Simulation summary

DFT (PBEsol) predicts that In substituting for Pb (site 2 of 2) in Pb2ZrTiO6 (R3m) (1 in 8) has a substitution energy of 1.23 eV.
r2SCAN meta-GGA gives the (100) face of SrZnGa (Imm2) (t<sub>film</sub> = 4.6 Å) a mean nearest-neighbor separation of 2.777 Å, a slab thickness between the outermost nuclei of 2.875 Å and a shortest interatomic distance of 2.542 Å.